Crystal	Symmetry	Case	Method	Remark	Energy released by reactive uptake of N2 in the random-phase approximation [eV per molecule]
Ca2Cu2Si	C2/c	-	the RPA on a reaction (on r2SCAN's orbitals, with some energies from r2SCAN)	from its rivals	4.28
Ir3Pt3Zr2	Pmmm, No. 47	reaction: uptake_N2	the RPA on a reaction (on r2SCAN's orbitals, with some energies from r2SCAN)	from its rivals	0.92
alpha-manganese arsenide	-	reaction: uptake_N2	the RPA on a reaction (on r2SCAN's orbitals)	-	0.16
Mg3Sr4	I4/mmm, No. 139	-	the RPA on a reaction (on r2SCAN's orbitals, with some energies from r2SCAN)	from its rivals and with the correction of another form of a product	4.08
Mg3GePo4	Pm-3m	reaction: uptake_N2	the RPA on a reaction (on r2SCAN's orbitals, with some energies from r2SCAN)	from its rivals	1.03
Sn3Sr3Zn	Imm2, No. 44	reaction: uptake_N2	the RPA on a reaction (on r2SCAN's orbitals, with some energies from r2SCAN)	from its rivals	0.57
Ge2IrY2	C2/m, No. 12	-	the RPA on a reaction (on r2SCAN's orbitals)	-	4.38
GePtY	Imm2, No. 44	reaction: uptake_N2	the RPA on a reaction (on r2SCAN's orbitals, with some energies from r2SCAN)	from its rivals	2.31